| crystal | case | functional | remark | result |
|---|---|---|---|---|
| Mg adatom on Ru(10-10) | - | DFT-PBEsol | the same calculation in r2SCAN+rVV10 missed its lab check on metal adatoms | adsorption energy from the free atom (negative if bound) -2.875 eV |
| CHCHCHC on O-precovered Ir(111) (5.8 O/nm²) | slab cell with a surface area of 1.03 nm² | r2SCAN+rVV10//rev-vdW-DF2 | the same calculation in rev-vdW-DF2 missed its lab check on clean surfaces | formation energy (against CH4(g) and H2(g)) 4.51 eV; change in adsorption energy from the clean surface (positive if weaker) 0.70 eV |
| non-crystalline In–Ga–Zn oxide with [In]:[Ga]:[Zn] = 2:1:1 | H atom (of a hydroxyl; nearest O at 0.971 and 2.05 Å; its O has Zn at 2.07 Å (which has 4 O), Zn at 2.07 Å (4 O), In at 2.45 Å (4 O)) at interstitial H (charge -1; as a hydroxyl; nearest metals Zn at 2.4 Å, Zn at 2.4 Å, Ga at 2.8 Å, In at 2.9 Å and Ga at 3.0 Å) | DFT-r2SCAN | such values missed their lab check, which had only other elements; a learned potential made the glass; it may ionize in a larger cell; metals trap two of the electrons, and in HSE06 such forms are almost never as stable as charge +1 | quadrupole coupling C_Q of ²H 0.280 MHz; field-gradient asymmetry η 0.04 |
| H–Si(100)(2×1) with one Si–H bond per dimer atom | band of the Ru-C stretch of CH bonded to two C and Ru (mixed with the skeletal bend at CH bonded to two C and Ru; one mode per cell) at the reacting site after the step Si-H* + Ru(EtCp)(dmpd) → Si-Ru(EtCp)* + Hdmpd (dmpd = 2,4-dimethylpentadienyl), 1.2 nm² per periodic cell | r2SCAN+rVV10 | the product may have lower forms | mean length of the stretching bonds 2.151 Å; Cartesian force constant between the bond's two atoms (along the bond) 7.3 eV/Å²; share of the named motion in the band 38 % |